Within rev-vdW-DF2, In atom adsorbed on the surface of a freestanding 1T-SnS2 monolayer (remark: a shallow level, mostly set by the cell's size; depends on the cell's size; such values missed their lab check) is found to have a (+1/0) thermodynamic transition level above the valence band edge of 1.09 eV, a (+1/0) thermodynamic transition level below the conduction band edge of 0.40 eV and a defect level ε(+1/0) with respect to the vacuum level of -5.86 eV.
Hf_Mo in rhombohedral MoS2 was studied in G₀W₀@r²SCAN + r²SCAN+rVV10 relaxation energies (remark: spin-orbit coupling matters here, and is left out; less sure for a partly filled d or f shell; not converged with the cell's size; not checked against measurements), where its (-1/-2) thermodynamic transition level above the valence band edge equals 0.69 eV.
Ag_W in tungstenite (WS2) (P6_3/mmc, No. 194) was studied in HSE06 hybrid DFT (remark: a less sure level; less sure for a partly filled d or f shell; a lower state may be missing), where its (-1/-2) thermodynamic transition level above the valence band edge equals 1.22 eV and its (-1/-2) thermodynamic transition level below the conduction band edge equals 0.37 eV.
Within dielectric-dependent range-separated hybrid r²SCAN, an intralayer C interstitial in free-standing monolayer InSe (remark: the same atoms are lower as another defect; such values missed their lab check) is found to have a (+1/0) thermodynamic transition level above the valence band edge of 1.32 eV, a (+1/0) thermodynamic transition level below the conduction band edge of 1.86 eV, a defect level ε(+1/0) with respect to the vacuum level of -5.63 eV, a (0/-1) thermodynamic transition level above the valence band edge of 2.12 eV, a (0/-1) thermodynamic transition level below the conduction band edge of 1.06 eV and a defect level ε(0/-1) with respect to the vacuum level of -4.82 eV.
Within r²SCAN with HSE06 band edges, As_O in yttrium aluminum garnet (Y3Al5O12) (remark: an unsure finite-size correction; the host's gap may be too narrow; this method missed its lab check) is found to have a (+3/+1) thermodynamic transition level above the valence band edge of 2.97 eV and a (+3/+1) thermodynamic transition level below the conduction band edge of 3.28 eV.
Within DD-RSH-CAM, C_In in monoclinic ordered In0.125Al0.875N (Cm, No. 8) (alloy with an ordered atomic arrangement) (remark: a charge may not be stable; this method missed its lab check) is found to have a (+1/0) thermodynamic transition level above the valence band edge of 4.35 eV, a (+1/0) thermodynamic transition level below the conduction band edge of 0.87 eV, a (0/-1) thermodynamic transition level above the valence band edge of 4.56 eV and a (0/-1) thermodynamic transition level below the conduction band edge of 0.67 eV.
Within r²SCAN with HSE06 band edges, P on O's site in alpha-quartz SiO2 (P3221) (remark: a charge may not be stable; the host's gap may be too narrow; this method missed its lab check) is found to have a (+1/0) thermodynamic transition level above the valence band edge of 2.11 eV and a (+1/0) thermodynamic transition level below the conduction band edge of 5.68 eV.
Cu_Zr in orthorhombic ZrO2 (Pca2_1, No. 29) was studied in DD-RSH-CAM (remark: less sure for a partly filled d or f shell; this method missed its lab check), where its (+3/+1) thermodynamic transition level above the valence band edge equals 1.41 eV, its (+3/+1) thermodynamic transition level below the conduction band edge equals 5.05 eV, its (+1/-2) thermodynamic transition level above the valence band edge equals 1.83 eV, its (+1/-2) thermodynamic transition level below the conduction band edge equals 4.64 eV, its (-2/-3) thermodynamic transition level above the valence band edge equals 5.29 eV and its (-2/-3) thermodynamic transition level below the conduction band edge equals 1.18 eV.